First-principles data

## tetragonal InGa2AlSb4 [I-4]
HSE06 results
remark: doubtful: it includes the strain energy of another functional's geometry
formation energy: -0.25 eV per atom